First-principles data

C3H3O3F4 (C2/c)
functional: r2SCAN+rVV10
nearest-neighbour bond length d(H–O): 0.97 Å
nearest-neighbour bond length d(C–O): 1.23 Å
nearest-neighbour bond length d(C–F): 1.34 Å

triclinic C<sub>12</sub>H<sub>10</sub>CuIN<sub>6</sub> (P-1)
functional: r2SCAN+rVV10
nearest-neighbour bond length d(N–H): 1.02 Å
nearest-neighbour bond length d(C–H): 1.08 Å
nearest-neighbour bond length d(C–N): 1.33 Å
nearest-neighbour bond length d(Cu–N): 2.07 Å
nearest-neighbour bond length d(Cu–I): 2.57 Å

ZrPt5Si (P4/mmm)
functional: r²SCAN
nearest-neighbour bond length d(Pt–Si): 2.47 Å
nearest-neighbour bond length d(Zr–Pt): 2.83 Å

orthorhombic ZrVCu (Amm2)
functional: r²SCAN
d<sub>NN</sub>(V–V): 2.48 Å
d<sub>NN</sub>(Cu–Cu): 2.51 Å
nearest-neighbour bond length d(V–Cu): 2.52 Å
nearest-neighbour bond length d(Zr–Cu): 2.92 Å
nearest-neighbour bond length d(Zr–V): 2.95 Å

MoMnNi2P4 (Pmm2)
functional: r²SCAN
nearest-neighbour bond length d(Ni–P): 2.25 Å
nearest-neighbour bond length d(Mn–P): 2.30 Å
nearest-neighbour bond length d(Mo–P): 2.46 Å

tetragonal ScZr<sub>2</sub>TiO (P4/mmm)
functional: r²SCAN
nearest-neighbour bond length d(Sc–O): 2.16 Å
nearest-neighbour bond length d(Zr–O): 2.27 Å
nearest-neighbour bond length d(Zr–Ti): 3.13 Å

tetragonal BaZn<sub>4</sub>Ge<sub>3</sub> (P4/mmm)
functional: r²SCAN
d<sub>NN</sub>(Ge–Ge): 2.58 Å
nearest-neighbour bond length d(Zn–Ge): 2.60 Å
nearest-neighbour bond length d(Ba–Zn): 3.42 Å

cubic Cs<sub>2</sub>MnGeCl<sub>6</sub> (Fm-3m)
functional: r2SCAN+U+rVV10
nearest-neighbour bond length d(Mn–Cl): 2.53 Å
nearest-neighbour bond length d(Ge–Cl): 2.64 Å
nearest-neighbour bond length d(Cs–Cl): 3.66 Å

monoclinic Rb<sub>2</sub>U<sub>2</sub>SnSe<sub>6</sub> (C2/m)
functional: r2SCAN+rVV10
nearest-neighbour bond length d(U–Se): 2.84 Å
nearest-neighbour bond length d(Sn–Se): 3.01 Å
nearest-neighbour bond length d(Rb–Se): 3.44 Å

tetragonal Sr<sub>2</sub>MgAu<sub>3</sub>Zn<sub>4</sub> (P-4m2)
functional: r²SCAN
nearest-neighbour bond length d(Au–Zn): 2.62 Å
nearest-neighbour bond length d(Mg–Zn): 2.72 Å
nearest-neighbour bond length d(Sr–Au): 3.28 Å

NbPd12Cu3 (P4/mmm)
functional: r²SCAN
nearest-neighbour bond length d(Pd–Cu): 2.70 Å
d<sub>NN</sub>(Pd–Pd): 2.70 Å
nearest-neighbour bond length d(Nb–Pd): 2.74 Å

hexagonal SrMg<sub>3</sub>Ag<sub>2</sub> (P6/mmm)
functional: r²SCAN
nearest-neighbour bond length d(Mg–Ag): 2.86 Å
nearest-neighbour bond length d(Sr–Ag): 3.52 Å

Pa2MgIr2 (P4/mbm)
functional: r²SCAN
nearest-neighbour bond length d(Pa–Ir): 2.76 Å
nearest-neighbour bond length d(Mg–Ir): 2.96 Å

tetragonal Sr<sub>2</sub>Pt<sub>4</sub>Zn<sub>3</sub>Al (P-4m2)
functional: r²SCAN
nearest-neighbour bond length d(Pt–Al): 2.53 Å
nearest-neighbour bond length d(Pt–Zn): 2.53 Å
nearest-neighbour bond length d(Sr–Zn): 3.25 Å

monoclinic MgGa<sub>2</sub>As<sub>2</sub> (P2/m)
functional: r²SCAN
d<sub>NN</sub>(Ga–Ga): 2.40 Å
nearest-neighbour bond length d(Ga–As): 2.49 Å
nearest-neighbour bond length d(Mg–As): 2.79 Å

orthorhombic TiIrZn (Cmcm)
functional: r²SCAN
d<sub>NN</sub>(Zn–Zn): 2.50 Å
nearest-neighbour bond length d(Ti–Ir): 2.60 Å

rhombohedral La<sub>2</sub>MgZn<sub>16</sub> (R3m)
functional: r²SCAN
d<sub>NN</sub>(Zn–Zn): 2.59 Å
nearest-neighbour bond length d(Mg–Zn): 2.67 Å
nearest-neighbour bond length d(La–Zn): 3.08 Å

Li2UNbO6 (P21/c)
functional: r2SCAN+U
nearest-neighbour bond length d(Li–O): 1.97 Å
nearest-neighbour bond length d(Nb–O): 1.99 Å
nearest-neighbour bond length d(U–O): 2.14 Å

monoclinic Bi<sub>3</sub>TcO<sub>7</sub> (P2<sub>1</sub>)
functional: r²SCAN
nearest-neighbour bond length d(Tc–O): 1.93 Å
nearest-neighbour bond length d(Bi–O): 2.17 Å

orthorhombic Fe<sub>2</sub>WO<sub>6</sub> (Pnnm)
functional: r2SCAN+U
nearest-neighbour bond length d(W–O): 1.88 Å
nearest-neighbour bond length d(Fe–O): 1.94 Å

monoclinic RbCuWS<sub>4</sub> (P2<sub>1</sub>/m)
functional: r2SCAN+rVV10
nearest-neighbour bond length d(W–S): 2.19 Å
nearest-neighbour bond length d(Cu–S): 2.27 Å
nearest-neighbour bond length d(Rb–S): 3.40 Å

triclinic RbHg<sub>2</sub>InF<sub>8</sub> (P-1)
functional: r²SCAN
nearest-neighbour bond length d(In–F): 2.04 Å
nearest-neighbour bond length d(Hg–F): 2.09 Å
nearest-neighbour bond length d(Rb–F): 2.71 Å

monoclinic Na<sub>3</sub>Y<sub>2</sub>ScS<sub>6</sub> (C2/m)
functional: r²SCAN
nearest-neighbour bond length d(Sc–S): 2.62 Å
nearest-neighbour bond length d(Y–S): 2.73 Å
nearest-neighbour bond length d(Na–S): 2.86 Å

orthorhombic NaNbO<sub>3</sub> (Pna2<sub>1</sub>)
functional: r²SCAN
nearest-neighbour bond length d(Nb–O): 1.86 Å
nearest-neighbour bond length d(Na–O): 2.35 Å